Calculated properties

V_O–2H complex near the interface of a-Al2O3 on a-InGaZn4O7, at a depth of 0.1 Å in amorphous Al2O3 from interface 1 by HISS (remark: one site in one model; the passivant doesn't stay bonded at the defect; the same calculation in HSE06 missed its lab check) -> (+4/+2) charge transition level above the a-InGaZn4O7 VBM 2.23 eV
V_O + H near the interface of a-HfO2 on a-InGaZn4O7, at a depth of 1.8 Å in amorphous HfO2 from interface 1 by HISS (remark: one site in one model; one charge is only metastable; the passivant doesn't stay bonded at the defect; includes a wider rearrangement of the stack; the same calculation in HSE06 missed its lab check) -> (+3/+2) charge transition level above the a-InGaZn4O7 VBM 6.34 eV, (+3/+1) charge transition level above the a-InGaZn4O7 VBM 4.04 eV